Simulation summary

We ran r2SCAN+rVV10 on a C atom (in a molecule with no bond to the surface; bonded to 2 H, N and C; one of 4 alike) of intact adsorbed Zr(NEtMe)4 on amorphous SiO2 surface with OH at an areal density of 4.1 nm⁻² (coverage 0.69 per nm²) (remark: one small patch, and a learned potential made the glass; the surface is metastable, as it has a lower form; at best metastable, as a reacted form is lower) and found that its C–H bond length is 1.10 Å, its C–N bond length is 1.47 Å, its length of the C–C bond is 1.52 Å and its height above the topmost non-hydrogen atom of the adsorbate-free surface is 0.0 Å.